Simulation summary

HSE06 on r²SCAN geometries gives an O atom (bonded to 2 Ga and 2 Zn; to 2 Ga and 1 Zn without the defect; 3.43 Å from the defect) at interstitial H (charge -1; as a hydroxyl; nearest metals Ga at 2.4 Å, Zn at 2.5 Å, In at 2.5 Å, Zn at 3.0 Å and In at 3.0 Å) in InGaZnO4 in a low-density amorphous state at 4.75 g/cm³ (remark: such values missed their lab check; a learned potential made the glass; it may ionize in a larger cell; metals trap two of the electrons, and in HSE06 such forms are almost never as stable as charge +1) a quadrupole coupling C_Q of ¹⁷O of -2.81 MHz.